First-principles data

ωB97M-V/SMD//B3LYP-D4 with 12 explicit outer waters and a learned potential's vibrations run on aqueous conversion of [Cd(NH2OH)2(H2O)5]²⁺ (capped trigonal prismatic, singlet, ligand bound by 1 O on N and 1 amine N, protonated at O on N and amine N) to [Cd(NH2OH)2(H2O)4]²⁺ (octahedral, singlet, ligand bound by 2 amine N, protonated at O on N ×2), balanced by liquid water; ligand, in any protonation state: hydroxylamine (remark: not checked against measurements; unsure by about 10 kJ/mol) finished: standard ΔG at 25 °C = 7.0 kJ mol⁻¹
DFT (r2SCAN) run on a-InGaZnO4 at a low density of 4.75 g/cm³, O atom (bonded to 2 In and 2 Zn; 3.54 Å from the defect) at interstitial H (charge -1; as H on metal; nearest metals Ga at 1.6 Å, In at 2.9 Å, Zn at 2.9 Å, In at 3.1 Å and Zn at 3.1 Å) (remark: not checked against measurements; a learned potential made the glass; the structure isn't a minimum in HSE06; usually not the lowest form at this charge; includes a lasting rearrangement of the glass; without the cell's charged background, about 0.2 eV higher per unit of positive charge; with the core hole its sign may differ) finished: initial-state O 1s core-level binding energy shift relative to the O average in the defect-free film = -0.21 eV, ΔE_B(O 1s, initial state) with respect to the same site in the defect-free cell = -0.02 eV
RPBE//r2SCAN+rVV10 run on F-terminated Si(100)-(2×1) (one F per dimer atom), etch step (*Si)SnF3 + *Si-F → *Si + *Si + SnF4(g) (SnF4 leaving, with a neighbour's F; once the site has reacted with 2 F2; Sn in place of the reacting Si atom), 1.18 nm² cell (remark: r2SCAN+rVV10 missed its lab check on desorption; may include the relief of strain in an etched pit) finished: reaction energy (products separated) = 1.40 eV
RPBE run on isolated Al adatom on cubic L1_2 Al3Sc(111) with mixed Al/Sc termination, ideal cut (remark: not checked against measurements) finished: effective energy of formation at 300 °C with respect to the bulk stoichiometric crystal = 0.31 eV